Calculated properties

Crystal, Symmetry, Case, Method, Formation energy [eV/atom], experiment
Zn₆SbIO₁₂, #148, -, r2SCAN+rVV10, -1.40, -
AgSe, #186, -, DFT (r2SCAN), 0.09, -
HfIrZn, #63, -, DFT (r2SCAN), -0.82, -
Mg₁₆Hf₁₅CrB₆₄, #191, -, DFT (r2SCAN), -0.57, -
HfTa₂B₂C₂, #187, -, DFT-PBEsol, -0.83, -
Ho5Os4Ge10, P4/mbm, -, DFT (r2SCAN), -0.60, -
Zr₇Ni₈Sn₄Sb₄, #119, -, r2SCAN+rVV10, -0.74, -
Ni₃Cr₄O₉, #15, -, DFT (r2SCAN), -1.89, -
K2NiF4-type Ba₂ZrO₄, -, -, DFT (r2SCAN), -3.38, -
Ag4GaTa3O12, P21/m, -, DFT (r2SCAN), -1.90, -
K₃ScBr₆, #14, -, r2SCAN+rVV10, -1.99, -
hexagonal GaP, -, -, DFT (r2SCAN), -0.52, "GaP (sphalerite, F-43m): formation enthalpy = -24.8 kcal/mol, or -0.538 eV/atom (298 K, from cell with red phosphorus, emf)"
NaSnN, P63mc, -, r2SCAN+rVV10, -0.21, -
Li₂Pt₃Cu₂, #72, -, DFT (r2SCAN), -0.27, -
ZrP2, C2/m, -, DFT (r2SCAN), -0.94, -
W₈Co₈Si₇, #6, nonmagnetic calculation, DFT (r2SCAN), -0.20, -
Hf₂Te₃, #156, -, r2SCAN+D4, -0.82, -
Zn8FeGa3O9N3, P1, -, DFT (r2SCAN), -1.33, -
SrSc₄Ru₂Sn, #63, -, r2SCAN+rVV10, -0.63, -
Na₂Y₂Cd₃, #139, -, r2SCAN+rVV10, -0.21, -
Hf₂TaV₃O₁₄, #148, -, r2SCAN+U, -2.92, -
Ba₂ZnO₂Te, #127, -, DFT (r2SCAN), -2.17, -
CsRbLaPd₅As₂, #63, -, DFT (r2SCAN), -0.69, -
Ru₃Ga, #12, -, DFT (r2SCAN), -0.08, -